First-principles data

At the AM05 level, LaScPd10Ge4 (C2/m) (remark: doubtful: it includes the strain energy of another functional's geometry) shows an energy relative to the composition-weighted average of ScPd5Ge2 and LaPd5Ge2 in their Immm forms of 2.979 meV per atom.